First-principles data

ordered PtS₀.₅Se₁.₅, 2D sheet by TM => E_vac − E_VBM 5.9 eV
CuHgSI in Pna21, (010) surface, 8.3 Å film by HISS => E_vac − E_VBM 6.3 eV
PbFAt, sheet by r2SCAN => E_vac − E_VBM 6.2 eV
MgZrNi₂Bi₂ in I4̄2d, (110) surface plane, slab thickness = 8.7 Å by r2SCAN+rVV10 => E_vac − E_VBM 4.0 eV